First-principles data

r2SCAN+D3(BJ) predicts that hexagonal InPGe in P63/mmc, no. 194 (remark: doubtful) has a mean density of states in a window of roughly ±0.2 eV centred on E_F of 0.374 states/eV per atom.